Simulation summary

* Cu2InAlTe4 [I-4]: Boltzmann equation in r2SCAN+rVV10 share of the lattice thermal conductivity that is tunnelling between modes at 300 K by the Boltzmann equation in r2SCAN 0.89 %, ratio of the best direction's lattice thermal conductivity to the worst's at 300 K by the Boltzmann equation in r2SCAN 1.08, lattice thermal conductivity in its worst direction at 300 K by the Boltzmann equation in r2SCAN 7.85 W/(m K), mean width of the phonons, as a share of their frequency, at 300 K by the Boltzmann equation in r2SCAN 1.18 %, mean lattice thermal conductivity at 300 K by the Boltzmann equation in r2SCAN 8.28 W/(m K)
* BaB2Se6 [Cmce]: Boltzmann equation in r2SCAN share of the lattice thermal conductivity that is tunnelling between modes at 300 K by the Boltzmann equation in r2SCAN 29.00 %, ratio of the best direction's lattice thermal conductivity to the worst's at 300 K by the Boltzmann equation in r2SCAN 4.25, lattice thermal conductivity in its worst direction at 300 K by the Boltzmann equation in r2SCAN 0.16 W/(m K), mean width of the phonons, as a share of their frequency, at 300 K by the Boltzmann equation in r2SCAN 6.80 %, mean lattice thermal conductivity in r2SCAN at 300 K 0.48 W/(m K)
* SrZnPF [P4/nmm]: Boltzmann equation in r2SCAN share of the lattice thermal conductivity that is tunnelling between modes at 300 K by the Boltzmann equation in r2SCAN 3.48 %, ratio of the best direction's lattice thermal conductivity to the worst's at 300 K by the Boltzmann equation in r2SCAN 1.51, lattice thermal conductivity in its worst direction at 300 K by the Boltzmann equation in r2SCAN 4.46 W/(m K), mean width of the phonons, as a share of their frequency, at 300 K by the Boltzmann equation in r2SCAN 2.10 %, mean lattice thermal conductivity in r2SCAN at 300 K 6 W/(m K)
* SrAs2P [C2/m]: Boltzmann equation in r2SCAN+rVV10 share of the lattice thermal conductivity that is tunnelling between modes at 300 K by the Boltzmann equation in r2SCAN 3.00 %, mean width of the phonons, as a share of their frequency, at 300 K by the Boltzmann equation in r2SCAN 1.60 %
* Al8SiO14 [Pmc21]: Boltzmann equation in r2SCAN+rVV10 share of the lattice thermal conductivity that is tunnelling between modes at 300 K by the Boltzmann equation in r2SCAN 4.28 %, mean width of the phonons, as a share of their frequency, at 300 K by the Boltzmann equation in r2SCAN 0.87 %
* Y2Ti2O5S2 (YTOS) [I4/mmm]: Boltzmann equation in r2SCAN share of the lattice thermal conductivity that is tunnelling between modes at 300 K by the Boltzmann equation in r2SCAN 6.88 %, ratio of the best direction's lattice thermal conductivity to the worst's at 300 K by the Boltzmann equation in r2SCAN 2.44, lattice thermal conductivity in its worst direction at 300 K by the Boltzmann equation in r2SCAN 3.69 W/(m K), mean width of the phonons, as a share of their frequency, at 300 K by the Boltzmann equation in r2SCAN 2.78 %, mean lattice thermal conductivity in r2SCAN at 300 K 7.24 W/(m K)
* AgCuInGaTe4 [I-4]: Boltzmann equation in r2SCAN share of the lattice thermal conductivity that is tunnelling between modes at 300 K by the Boltzmann equation in r2SCAN 2.34 %, ratio of the best direction's lattice thermal conductivity to the worst's at 300 K by the Boltzmann equation in r2SCAN 1.07, lattice thermal conductivity in its worst direction at 300 K by the Boltzmann equation in r2SCAN 3.44 W/(m K), mean width of the phonons, as a share of their frequency, at 300 K by the Boltzmann equation in r2SCAN 2.07 %, mean lattice thermal conductivity at 300 K by the Boltzmann equation in r2SCAN 3.59 W/(m K), mean lattice thermal conductivity in r2SCAN at 300 K in grains of 50 nm 1.3 W/(m K)
* chalcopyrite BeSnAs2: Boltzmann equation in r2SCAN+rVV10 share of the lattice thermal conductivity that is tunnelling between modes at 300 K by the Boltzmann equation in r2SCAN 0.43 %, ratio of the best direction's lattice thermal conductivity to the worst's at 300 K by the Boltzmann equation in r2SCAN 1.16, lattice thermal conductivity in its worst direction at 300 K by the Boltzmann equation in r2SCAN 22.74 W/(m K), mean width of the phonons, as a share of their frequency, at 300 K by the Boltzmann equation in r2SCAN 0.28 %, mean lattice thermal conductivity in r2SCAN with dispersion forces at 300 K 25.1 W/(m K)
* ordered ZnSe0.75S0.25 [R3m]: Boltzmann equation in r2SCAN+rVV10 share of the lattice thermal conductivity that is tunnelling between modes at 300 K by the Boltzmann equation in r2SCAN 2.00 %, ratio of the best direction's lattice thermal conductivity to the worst's at 300 K by the Boltzmann equation in r2SCAN 1.12, lattice thermal conductivity in its worst direction at 300 K by the Boltzmann equation in r2SCAN 14.90 W/(m K), mean width of the phonons, as a share of their frequency, at 300 K by the Boltzmann equation in r2SCAN 1.40 %, mean lattice thermal conductivity at 300 K by the Boltzmann equation in r2SCAN 16.08 W/(m K)
* AlSiTe [R-3m]: Boltzmann equation in r2SCAN+rVV10 share of the lattice thermal conductivity that is tunnelling between modes at 300 K by the Boltzmann equation in r2SCAN 0.20 %, ratio of the best direction's lattice thermal conductivity to the worst's at 300 K by the Boltzmann equation in r2SCAN 14.33, lattice thermal conductivity in its worst direction at 300 K by the Boltzmann equation in r2SCAN 2.20 W/(m K), mean width of the phonons, as a share of their frequency, at 300 K by the Boltzmann equation in r2SCAN 0.48 %, mean lattice thermal conductivity at 300 K by the Boltzmann equation in r2SCAN 21.70 W/(m K)
* LiPN2 [I-42d]: Boltzmann equation in r2SCAN share of the lattice thermal conductivity that is tunnelling between modes at 300 K by the Boltzmann equation in r2SCAN 0.94 %, ratio of the best direction's lattice thermal conductivity to the worst's at 300 K by the Boltzmann equation in r2SCAN 1.11, lattice thermal conductivity in its worst direction at 300 K by the Boltzmann equation in r2SCAN 42.33 W/(m K), mean width of the phonons, as a share of their frequency, at 300 K by the Boltzmann equation in r2SCAN 0.51 %, mean lattice thermal conductivity in r2SCAN at 300 K 43.8 W/(m K)
* cadmoindite (cadmium indium sulfide): Boltzmann equation in r2SCAN+rVV10 share of the lattice thermal conductivity that is tunnelling between modes at 300 K by the Boltzmann equation in r2SCAN 6.77 %, ratio of the best direction's lattice thermal conductivity to the worst's at 300 K by the Boltzmann equation in r2SCAN 1.00, lattice thermal conductivity in its worst direction at 300 K by the Boltzmann equation in r2SCAN 6.14 W/(m K), mean width of the phonons, as a share of their frequency, at 300 K by the Boltzmann equation in r2SCAN 2.24 %, mean lattice thermal conductivity in r2SCAN with dispersion forces at 300 K 6.14 W/(m K)
* alpha-Ga4GeO8 [C2/m]: Boltzmann equation in r2SCAN share of the lattice thermal conductivity that is tunnelling between modes at 300 K by the Boltzmann equation in r2SCAN 2.35 %, ratio of the best direction's lattice thermal conductivity to the worst's at 300 K by the Boltzmann equation in r2SCAN 2.42, lattice thermal conductivity in its worst direction at 300 K by the Boltzmann equation in r2SCAN 9.33 W/(m K), mean width of the phonons, as a share of their frequency, at 300 K by the Boltzmann equation in r2SCAN 1.39 %, mean lattice thermal conductivity in r2SCAN at 300 K 15.05 W/(m K)
* wurtzite indium(III) phosphide [P63mc]: Boltzmann equation in r2SCAN+rVV10 share of the lattice thermal conductivity that is tunnelling between modes at 300 K by the Boltzmann equation in r2SCAN 0.08 %, ratio of the best direction's lattice thermal conductivity to the worst's at 300 K by the Boltzmann equation in r2SCAN 1.02, lattice thermal conductivity in its worst direction at 300 K by the Boltzmann equation in r2SCAN 58.33 W/(m K), mean width of the phonons, as a share of their frequency, at 300 K by the Boltzmann equation in r2SCAN 0.26 %, mean lattice thermal conductivity at 300 K by the Boltzmann equation in r2SCAN 58.81 W/(m K), mean lattice thermal conductivity in r2SCAN with dispersion forces at 300 K in grains of 20 nm 5.15 W/(m K); vs experiment: InP (cubic, F-43m): thermal conductivity 70 W/(m K)
* Cu2MgSiSeS3 [Cm]: Boltzmann equation in r2SCAN share of the lattice thermal conductivity that is tunnelling between modes at 300 K by the Boltzmann equation in r2SCAN 2.55 %, ratio of the best direction's lattice thermal conductivity to the worst's at 300 K by the Boltzmann equation in r2SCAN 1.18, lattice thermal conductivity in its worst direction at 300 K by the Boltzmann equation in r2SCAN 4.76 W/(m K), mean width of the phonons, as a share of their frequency, at 300 K by the Boltzmann equation in r2SCAN 2.78 %, mean lattice thermal conductivity in r2SCAN at 300 K 5.33 W/(m K)
* boric oxide-I: Boltzmann equation in r2SCAN share of the lattice thermal conductivity that is tunnelling between modes at 300 K by the Boltzmann equation in r2SCAN 4.23 %, ratio of the best direction's lattice thermal conductivity to the worst's at 300 K by the Boltzmann equation in r2SCAN 2.18, lattice thermal conductivity in its worst direction at 300 K by the Boltzmann equation in r2SCAN 5.11 W/(m K), mean width of the phonons, as a share of their frequency, in r2SCAN at 300 K 1.1 %, mean lattice thermal conductivity in r2SCAN at 300 K 9.11 W/(m K); vs experiment: B2O3 (amorphous): thermal conductivity 0.52 W/(m K) (298 K, hot-wire)
* Er2CuGe4O12 [P-1]: Boltzmann equation in r2SCAN share of the lattice thermal conductivity that is tunnelling between modes at 300 K by the Boltzmann equation in r2SCAN 8.50 %, mean width of the phonons, as a share of their frequency, at 300 K by the Boltzmann equation in r2SCAN 1.96 %
* AgGaSnSe4 [I-4]: Boltzmann equation in r2SCAN+rVV10 share of the lattice thermal conductivity that is tunnelling between modes at 300 K by the Boltzmann equation in r2SCAN 2.84 %, ratio of the best direction's lattice thermal conductivity to the worst's at 300 K by the Boltzmann equation in r2SCAN 1.10, lattice thermal conductivity in its worst direction at 300 K by the Boltzmann equation in r2SCAN 2.02 W/(m K), mean width of the phonons, as a share of their frequency, at 300 K by the Boltzmann equation in r2SCAN 1.98 %, mean lattice thermal conductivity at 300 K by the Boltzmann equation in r2SCAN 2.09 W/(m K), mean lattice thermal conductivity in r2SCAN with dispersion forces at 300 K in grains of 20 nm 0.728 W/(m K)
* rock-salt gallium(III) nitride [Fm-3m]: Boltzmann equation in r2SCAN share of the lattice thermal conductivity that is tunnelling between modes at 300 K by the Boltzmann equation in r2SCAN 5.35 %, ratio of the best direction's lattice thermal conductivity to the worst's at 300 K by the Boltzmann equation in r2SCAN 1.00, lattice thermal conductivity in its worst direction at 300 K by the Boltzmann equation in r2SCAN 10.82 W/(m K), mean width of the phonons, as a share of their frequency, at 300 K by the Boltzmann equation in r2SCAN 5.94 %, mean lattice thermal conductivity at 300 K by the Boltzmann equation in r2SCAN 10.82 W/(m K), mean lattice thermal conductivity in r2SCAN at 300 K in grains of 20 nm 5.48 W/(m K); vs experiment: GaN (wurtzite, P63mc): thermal conductivity 2.25 W/(cm K) (300 K)
* 2H-AuAlO2 [P63/mmc]: Boltzmann equation in r2SCAN share of the lattice thermal conductivity that is tunnelling between modes at 300 K by the Boltzmann equation in r2SCAN 0.57 %, ratio of the best direction's lattice thermal conductivity to the worst's at 300 K by the Boltzmann equation in r2SCAN 1.11, lattice thermal conductivity in its worst direction at 300 K by the Boltzmann equation in r2SCAN 35.78 W/(m K), mean width of the phonons, as a share of their frequency, at 300 K by the Boltzmann equation in r2SCAN 0.79 %, mean lattice thermal conductivity in r2SCAN at 300 K 38.5 W/(m K)
* ordered Ga0.25Al0.75N [Pm]: Boltzmann equation in r2SCAN share of the lattice thermal conductivity that is tunnelling between modes at 300 K by the Boltzmann equation in r2SCAN 0.00 %, ratio of the best direction's lattice thermal conductivity to the worst's at 300 K by the Boltzmann equation in r2SCAN 1.42, lattice thermal conductivity in its worst direction at 300 K by the Boltzmann equation in r2SCAN 123.00 W/(m K), mean width of the phonons, as a share of their frequency, at 300 K by the Boltzmann equation in r2SCAN 0.20 %, mean lattice thermal conductivity in r2SCAN at 300 K 142.87 W/(m K)
* diopside-type CaMgGe2O6: Boltzmann equation in r2SCAN share of the lattice thermal conductivity that is tunnelling between modes at 300 K by the Boltzmann equation in r2SCAN 8.66 %, ratio of the best direction's lattice thermal conductivity to the worst's at 300 K by the Boltzmann equation in r2SCAN 1.69, lattice thermal conductivity in its worst direction at 300 K by the Boltzmann equation in r2SCAN 4.40 W/(m K), mean width of the phonons, as a share of their frequency, at 300 K by the Boltzmann equation in r2SCAN 1.67 %, mean lattice thermal conductivity in r2SCAN at 300 K 5.7 W/(m K)
* La2C2Se [C2/c]: Boltzmann equation in r2SCAN share of the lattice thermal conductivity that is tunnelling between modes at 300 K by the Boltzmann equation in r2SCAN 3.03 %, mean width of the phonons, as a share of their frequency, at 300 K by the Boltzmann equation in r2SCAN 2.15 %
* TeSe [P1]: Boltzmann equation in r2SCAN+rVV10 share of the lattice thermal conductivity that is tunnelling between modes at 300 K by the Boltzmann equation in r2SCAN 4.50 %, ratio of the best direction's lattice thermal conductivity to the worst's at 300 K by the Boltzmann equation in r2SCAN 2.73, lattice thermal conductivity in its worst direction at 300 K by the Boltzmann equation in r2SCAN 0.93 W/(m K), mean width of the phonons, as a share of their frequency, at 300 K by the Boltzmann equation in r2SCAN 2.43 %, mean lattice thermal conductivity in r2SCAN with dispersion forces at 300 K 1.59 W/(m K)